Simulation summary

Compound, Space group, System, Functional, Remark, Result
PtGe2, Fm-3m, "(111) surface, 10.4 Å film", TM, -, DOS within ~0.2 eV of E_F 0.400 states/eV per atom
HfIr2Zn, Fm-3m, "Ga substituting for Zn, 1 in 8", r2SCAN meta-GGA, doubtful, energy of substitution -0.03 eV
ordered Ba0.5Ca0.5AuAs(11-20) surface, "P-3m1, trigonal", 4.5 Å thick, HSEsol+SOC, -, valence band maximum below the vacuum level 3.89 eV
BeHgS2(010) surface, "Pmn2_1, orthorhombic", 7.6 Å thick, HSE06 hybrid DFT, -, EA 3.59 eV
In4Sn5, I4/mmm, "neutral Sn vacancy (next to 8 In and 4 Sn), 27-atom cell", BEEF-vdW, -, DOS within ~0.4 eV of E_F 0.496 states/eV per atom
La2ScTe6Y3, "P-1, triclinic", "Sc_{Y}[0] (site 1 of 2), 36-atom cell, μ_i = μ_i(pure element)", DFT (PBEsol), -, ΔE_f 0.62 eV
HfSSe, C2/c, "sheet, 1 layer", DFT-LDA, doubtful, electron effective mass 0.34 m_0
ordered SrHf0.5Zr0.5Sb2, "P2/m, monoclinic", -, DFT (PBEsol), doubtful, DOS within ~0.4 eV of E_F 0.263 states/eV per atom
ClH2LuO2(010) surface, "P2_1/m, monoclinic", 6.9 Å thick, HSE12, -, valence band maximum below the vacuum level 8.50 eV
CuAu5Sn4, I4, "(110) surface, 11.8 Å film", r2SCAN meta-GGA, -, DOS within ~0.2 eV of E_F 0.327 states/eV per atom
CN2Nb2Zr(10-10) surface, "P-3m1, trigonal", 5.5 Å thick, DFT (PBEsol), -, DOS within ~0.2 eV of E_F 0.539 states/eV per atom
Nb2Ru3Y(110) surface, "P4/mmm, tetragonal", 8.9 Å thick, DFT (PBEsol), -, theoretical band-gap energy 0.00 eV